First-principles data

Formula & Symmetry & Method & Result \\
\hline
cubic KNa$_{2}$BiTe$_{3}$ & P2$_{1}$3, #198 & r²SCAN+rVV10 & volume 33.5 A^3/atom \\
trigonal CuBTe$_{2}$ & P$\bar{3}$m1, #164 & HSE06+D3 & volume 21.2 A^3/atom \\
orthorhombic TiVO$_{4}$ & Pca2$_{1}$, #29 & r²SCAN & calculated minimum direct energy gap 0.62 eV \\
orthorhombic NbWB & Cmcm, #63 & r²SCAN & enthalpy of formation -0.55 eV per atom \\